First-principles data

compound	space group	case	functional	remark	result
rock-salt magnesium selenide	Fm3̄m	-	PBEsol	-	ω_max(Γ) of the simulation cell 329.2 cm-1
GaSc₂B₂P₄N	Imm2	-	r2SCAN	-	cell volume per atom 16.2 A^3/atom
Ba₃As₂S₈	P3̄m1	+0.75% biaxial strain in the (0001) plane	LDA	-	theoretical direct gap Eg,dir 1.048 eV
Ge2Si7C	Imm2	+1.5% shear strain between [010] and [100]	HSE06	-	theoretical direct gap Eg,dir 0.481 eV
WC-type molybdenum monocarbide	-	-	PET-OMAD-S (machine-learned potential)	-	cell volume per atom 10.2 A^3/atom
MgSnF6	P312	-	HSE06	-	cell volume per atom 12.8 A^3/atom
BaPdRhGe₂	F222	at 1 GPa	PET-OMat-S (machine-learned potential)	doubtful: it relaxed to a cell whose proportions differ from the given one's by over 8%	cell volume per atom 22.0 A^3/atom
In3Ga3P5As	P3m1	-2% uniaxial strain along [1-100]	PET-MAD-S 1.6 (machine-learned potential)	-	cell volume per atom 23.2 A^3/atom
Tl2LiMnH6	P-3m1	-	r2SCAN+rVV10	-	magnetization M 0.20 μ_B/atom
CaCrH6	R-3	-	r2SCAN	doubtful: two programs disagree under PBEsol	mass density 2.400 g/cm3; cell parameter a 5.240 Å
NbPt₂Se₄STe	Cm	-	PBEsol	-	formation energy from the elements -0.47 eV/atom
C₁₀H₉NO₂	P2₁	at 1 GPa	HSE06+D3(BJ)	-	theoretical direct gap Eg,dir 4.033 eV